First-principles data

[HSE] HfZrO4 [Pc], La on Hf's site next to Ta on Hf's site, an ordered alloy (remark: the host may rearrange around La_Hf–Ta_Hf(+2)): (+/2+) charge transition level above the VBM = 0.42 eV, (+/2+) charge transition level below the CBM = 5.16 eV
[r2SCAN with HSE06 band edges] 10H-zinc sulfide, sulfur vacancy (V_S), Wyckoff position 2a at (0, 0, 0.28), chemical potentials most favourable to the defect: formation energy for E_F in the middle of the band gap = 2.03 eV